{"formula": "amorphous oxide of In and Zn in the atomic ratio 2:1", "case": "In atom (bonded to 6 O at 2.07 to 2.46 Å), defect-free quenched configuration #6", "xc": "LAK on r2SCAN geometries", "remark": "such values missed their lab check, which had only other elements; a learned potential made the glass", "quadrupole coupling C_Q of ¹¹⁵In [MHz]": 227}
{"formula": "amorphous oxide of In and Ga in the atomic ratio 2:1", "case": "In atom (bonded to 6 O at 2.06 to 2.64 Å), defect-free quenched configuration #7", "xc": "LAK on r2SCAN geometries", "remark": "such values missed their lab check, which had only other elements; a learned potential made the glass", "quadrupole coupling C_Q of ¹¹⁵In [MHz]": 236}
{"formula": "amorphous oxide of In and Zn in the atomic ratio 5:1", "case": "In atom (bonded to 6 O; 3.63 Å from the defect) at an O vacancy holding one H (charge +1; as H on metal; the missing O was bonded to 3 In; nearest metals In at 2.1 Å, In at 2.3 Å, In at 2.4 Å, Zn at 3.1 Å and In at 3.8 Å)", "xc": "LAK on r2SCAN geometries", "remark": "such values missed their lab check, which had only other elements; a learned potential made the glass", "quadrupole coupling C_Q of ¹¹⁵In [MHz]": 316}
{"formula": "amorphous In-Ga-Zn oxide (In:Ga:Zn = 3:2:1)", "case": "In atom (bonded to 5 O; 2.99 Å from the defect) at interstitial H (charge +1; as a hydroxyl; nearest metals Ga at 2.2 Å, Ga at 2.4 Å, Zn at 2.5 Å, In at 3.0 Å and In at 3.0 Å)", "xc": "r2SCAN meta-GGA", "remark": "such values missed their lab check, which had only other elements; a learned potential made the glass", "quadrupole coupling C_Q of ¹¹⁵In [MHz]": 257, "field-gradient asymmetry η": 0.43}
{"formula": "amorphous In2O3 (a-In2O3)", "case": "In atom (bonded to 6 O; 3.64 Å from the defect) at an O vacancy holding one H (charge +1; as H on metal; the missing O was bonded to 3 In; nearest metals In at 2.1 Å, In at 2.2 Å, In at 2.3 Å, In at 3.1 Å and In at 3.2 Å)", "xc": "r2SCAN meta-GGA", "remark": "such values missed their lab check, which had only other elements; a learned potential made the glass; the sign means little, as η is near 1", "quadrupole coupling C_Q of ¹¹⁵In [MHz]": -281, "field-gradient asymmetry η": 0.97}
{"formula": "amorphous oxide of In and Zn in the atomic ratio 1:2", "case": "In atom (bonded to 5 O; 3.20 Å from the defect) at an O vacancy holding one H (charge +1; as H on metal; the missing O was bonded to 5 Zn; nearest metals Zn at 1.9 Å, Zn at 2.0 Å, Zn at 2.1 Å, Zn at 2.4 Å and Zn at 2.5 Å)", "xc": "LAK on r2SCAN geometries", "remark": "such values missed their lab check, which had only other elements; a learned potential made the glass", "quadrupole coupling C_Q of ¹¹⁵In [MHz]": -162}
{"formula": "amorphous In-Ga oxide (In:Ga = 3:1)", "case": "In atom (with a share of the trapped electrons; neighbours O at 2.13, 2.17, 2.18 and 2.25 Å; nearest metal In at 3.07 Å; 1.74 Å from the defect) at an O vacancy (charge 0; the missing O was bonded to 4 In; nearest metals In at 1.7 Å, In at 2.2 Å, In at 2.4 Å, In at 2.8 Å and In at 3.3 Å)", "xc": "HSE06 on r2SCAN geometries", "remark": "such values missed their lab check, which had only other elements; a learned potential made the glass; it may ionize in a larger cell; the sign means little, as η is near 1", "quadrupole coupling C_Q of ¹¹⁵In [MHz]": 204, "field-gradient asymmetry η": 0.87}
{"formula": "In-Ga-Zn oxide (amorphous, 3:1:1 metal atomic ratio)", "case": "In atom (with a share of the trapped electrons; neighbours O at 2.08, 2.11 and 2.14 Å; nearest metal In at 2.76 Å; 1.56 Å from the defect) at an O vacancy with one H 3.6 Å away (charge -1; as H on metal; the missing O was bonded to 2 In and 1 Zn; the metals nearest to the vacant site are In at 1.6 Å, In at 2.1 Å, In at 2.2 Å, Zn at 2.6 Å and Zn at 3.1 Å)", "xc": "LAK on r2SCAN geometries", "remark": "such values missed their lab check, which had only other elements; a learned potential made the glass; it may ionize in a larger cell; metals trap two of the electrons, and in HSE06 such forms are almost never as stable as charge +1", "quadrupole coupling C_Q of ¹¹⁵In [MHz]": 285, "field-gradient asymmetry η": 0.79}